Simulation summary

We ran DFT (LDA) on a thin film exposing the (001) face of titanium monosilicide (around 10 Å in thickness) and found that its electron work function is 4.32 eV.
We ran DFT-PBE on the (100) surface of PdNiGeSi in Pmn2₁, #31 (d_slab = 10.0 Å) and found that its mean distance to the closest neighbouring atom is 2.359 Å, its geometric slab thickness excluding atomic radii is 8.440 Å and its minimum interatomic distance is 2.214 Å.